[DFT-r2SCAN] Sr3In [Pnma] (remark: the magnetic order is undecided): net magnetization = 0.24 μB per atom
[DFT-r2SCAN] Cu5PdSe4 [P-4]: net magnetization = 0.00 μB per atom
[r2SCAN+rVV10] Ba6AgS5 [P-3m1]: net magnetization = 0.00 μB per atom
[DFT-r2SCAN] Al3O4(OH) [C2]: net magnetization = 0.00 μB per atom
[r2SCAN+U+rVV10] ordered K0.25Na0.75Ni2CoO4 [Cmmm]: net magnetization = 0.00 μB per atom
[DFT-r2SCAN] AgGa11O17 [Cmcm]: net magnetization = 0.00 μB per atom
[DFT-r2SCAN] zirconium monosilicide (ZrSi) [P213]: net magnetization = 0.00 μB per atom
[DFT-r2SCAN] Ca2Pd5Cu5 [Pmmm]: net magnetization = 0.00 μB per atom
[r2SCAN+rVV10] TlGd4Al3Nb2O16 [P21/c] (remark: the magnetic order is undecided): net magnetization = 0.00 μB per atom
[DFT-r2SCAN] NaLa10Ru6Rh4Si8O [Amm2]: net magnetization = 0.02 μB per atom
[DFT-r2SCAN] Hf3Pd2Te [I4/mmm] (remark: the magnetic order is undecided): net magnetization = 0.00 μB per atom
[DFT-r2SCAN] SrHf2(CN2)5 [Pmmm]: net magnetization = 0.00 μB per atom